First-principles data

Within DFT-PBEsol, a (10-10)-oriented hexagonal NiCo5 surface in P-62m (11.1 Å film) is found to have a surface energy of 3.1 J/m2.